Task: estimate the Stillinger-Weber (force field) result for Cd2Zn3Se3Te2 [No. 160] (+0.5% (11-20) biaxial strain).
Answer: volume 27 A^3/atom

Q: What does r2SCAN give for Zr6WPt [No. 139] (at a pressure of 1.5 GPa)?
A: The volume is 20 A^3/atom.

Task: estimate the r2SCAN result for Pb5ZnSe2Te4 [No. 156].
Answer: volume 40 A^3/atom

Task: estimate the r2SCAN result for Sr3Fe2O5 [No. 71] (at a pressure of 6 GPa).
Answer: volume 14 A^3/atom

Q: What does Stillinger-Weber (force field) give for HgCd4S2Te3 [No. 160]?
A: The volume is 30 A^3/atom.

Task: estimate the WC result for Zr2Ag3Ge [No. 25].
Answer: volume 18 A^3/atom

Task: estimate the r2SCAN result for WCu3Al4 [No. 65].
Answer: volume 14 A^3/atom

Task: estimate the r2SCAN+D3(BJ)-ATM result for BiTeF [No. 186].
Answer: volume 27 A^3/atom